Computed values

crystal; symmetry; theory; result
Fr2Rb2CdSb2; R-3m; r²SCAN+rVV10; energy spacing of the two uppermost valence bands 0.32 eV
Sc8Ge3BiTe4; R-3m, #166; r²SCAN; "magnitude of C_Q(Bi) 7.68 MHz; highest-frequency Bi NQR line 1.28 MHz"
Zn3Cu3Rh2; Pmmm, #47; r²SCAN; "ε_2^inter(0.5 eV) 14; ε_2^inter(0.75 eV) 15; ε_2^inter(1 eV) 20; ε_2^inter(1.25 eV) 27; ε_2^inter(1.5 eV) 27; ε_2^inter(2 eV) 21"
chromium orthoniobate; I-4m2, #119; r²SCAN+U; "mean Bader charge on chromium atoms 1.91 e; mean Bader charge on niobium atoms 2.90 e; mean Bader charge on oxygen atoms -1.20 e"